DFT results

At the EV93 level, monoclinic ScWN$_3$ (Pm, no. 6) shows a theoretical E$_g$^dir of 0.686 eV.

At the DFT (r2SCAN) level, orthorhombic CaLaNi (Cmcm, no. 63) shows a lowest Γ-point phonon frequency excluding acoustic modes (imaginary reported as negative) of 47.48 cm^-1.

At the DFT (PBEsol) level, tetragonal HfGeSe$_4$ (I4$_1$/a, no. 88) (-1.2% axial strain in the [100] direction) shows a theoretical band gap of 0.0 eV.

At the rVV10 level, VS2 (P63mc) (remark: not the ground state; doubtful) shows an average volume per atom of 18 Å^3/atom.